C₄H₇BrINTe₂ (space group No. 9) by r2SCAN → calculated direct band gap 1.985 eV
Ni₃PdGeSi₃ (space group No. 146) by SevenNet-0 (machine-learned potential) → ΔEf -0.39 eV per atom
Y-Ni-Ga compound Y₄Ni₄Ga (space group No. 12) by r2SCAN+rVV10 → ΔEf -0.47 eV per atom
Zr₂GaB (zirconium gallium boride) (space group No. 166), +1% biaxial strain in the (11-20) plane, other dimensions held by r2SCAN → average nearest-neighbour interatomic distance 2.534 angstrom, d_min(Zr–first shell) 2.412 angstrom, largest Zr–ligand distance in the first coordination shell 2.425 angstrom
Y₂RePt₃Si₄ (yttrium rhenium platinum silicide) (space group No. 115), +3% biaxial strain in the (001) plane by r2SCAN → calculated band gap Eg 0.00 eV
Ti-V-Co compound Ti₃VCo₄ (space group No. 123) by MACE-MPA-0 (machine-learned potential) → ΔEf -0.29 eV per atom
Cu2Co2In3Sn (space group Pmm2) by MACE-MPA-0 (machine-learned potential) (remark: without LO-TO splitting) → highest Γ-point phonon frequency 202 cm⁻¹
Heusler AlNi₂V by PET-OMat-S (machine-learned potential) → Hill-averaged shear modulus GH 53.73 GPa, E_Hill 146.6 GPa, C11 205.8 GPa, C12 166.9 GPa, C44 103.0 GPa, VRH Poisson's ratio 0.364